Computed values

Compound  Space group  Case  Functional  Remark  Result
CaO2  Immm, No. 71  -  PET-MAD-S 1.6 (machine-learned potential)  -  mean atomic volume 12.7 Å3/atom
KLuSe2  P-3m1, No. 164  +1% biaxial strain in the (10-10) plane  DFT (r2SCAN)  -  static k value 11.6
RuPtAl2  P4/mmm, No. 123  -  AM05+SOC  -  ΔHf -0.91 eV/atom
ZrSi  Pm-3m  -  WC  -  DOS near EF (about ±0.2 eV) 1.429 states/eV per atom; average band velocity magnitude at EF 3.145 10⁵ m/s
Ba3Sr3AsP2Br3  Cm  -  r2SCAN+D3(BJ)-ATM  -  computed VBM–CBM gap 1.63 eV
Cs2TiF6  P-3m1  -  revPBE0+SOC  -  computed VBM–CBM gap 8.03 eV
ZrAuCuIn  F-43m, No. 216  -  DFT (PBEsol)  -  elastic stiffness coefficient c44 64.59 GPa; direction-averaged Drude plasma frequency 4.992 eV; direction-averaged ρλ 13.91 10⁻¹⁶ Ω m²; Poisson's ratio νH in the Hill approximation 0.381
YAgP  P-6m2  -  SevenNet-0 (machine-learned potential)  -  elastic stiffness coefficient c11 118.8 GPa; elastic stiffness coefficient c12 153.2 GPa; elastic stiffness coefficient c13 66.31 GPa; elastic stiffness coefficient c33 115.4 GPa; elastic stiffness coefficient c44 18.44 GPa
TlCdInCl6  P312, No. 149  -  DFT (PBEsol)  doubtful  average electron effective mass 0.70 mₑ
LiTlGeF6  P312, No. 149  -  PET-OMat-S (machine-learned potential)  without LO-TO splitting  highest-frequency Γ mode without LO–TO splitting 559 cm^-1
NbAu  Pmma  on the lattice of NbPt  hybrid DFT (HSE06)  -  DOS near EF (about ±0.2 eV) 0.533 states/eV per atom; average band velocity magnitude at EF 5.316 10⁵ m/s
Cd3Hg2S4Te  Imm2, No. 44  at 1 GPa  DFT (r2SCAN)  -  mean atomic volume 26.9 Å3/atom
Ni2B  C2/m  -  DFT (LDA)  -  DOS near EF (about ±0.2 eV) 0.463 states/eV per atom
ScZr3  P4/mmm, No. 123  -  r2SCAN+SOC  -  mean atomic volume 23.7 Å3/atom
Ca3GaO  Pm-3m, No. 221  +0.8% biaxial strain in the (001) plane  TM  doubtful: the k-mesh, or the interpolation on it, may be too coarse  strain energy per atom 0.152 meV atom⁻¹; ⟨σ∥⟩ (tension positive) 0.378 GPa
Co4GaAlSn2  Pmmm, No. 47  -  DFT (r2SCAN)  -  DOS near EF (about ±0.4 eV) 0.310 states/eV per atom; spin polarization P close to the Fermi level 12.56 %; ω_max(Γ) of the simulation cell 301.1 cm^-1; highest spin moment of any atom 0.889 μB
CdRh2Al  Fm-3m, No. 225  -  hybrid DFT (HSE06)  -  bulk modulus K 184 GPa
Sc2HfIr2  P-3m1, No. 164  +0.75% uniaxial strain along [11-20]  rev-vdW-DF2  -  DOS near EF (about ±0.2 eV) 0.589 states/eV per atom
V2MoO8  Cmm2, No. 35  -  GW (G₀W₀@HSE06)  -  computed Eg^dir 3.047 eV
MgZn5Se6  P3m1, No. 156  -  DFT (PBEsol)  -  Debye temperature ΘD from the average sound velocity 260.0 K
LaCu2GaGe  I4mm, No. 107  -  hybrid DFT (HSE06)  -  computed VBM–CBM gap 0.00 eV
CoAuNi  I4mm, No. 107  -  EAM (force field)  without LO-TO splitting  highest-frequency Γ mode without LO–TO splitting 235 cm^-1
GeTiO4  P2/c, No. 13  -  DFT (PBEsol)  -  bulk modulus K 233 GPa
ordered Sc0.5Al0.5N  C2/m, No. 12  -1% uniaxial strain along [100]  B3PW91  -  computed VBM–CBM gap 2.28 eV